DFT results

With optB86b-vdW, we obtain for MgGa2As2Se4 in P-3m1 an energy of formation of -0.57 eV per atom.
Calculations on HgLi$_2$GeTe$_4$ in I$\bar{4}$2m with DFT-HSE06 yield a computed band gap of 0.00 eV.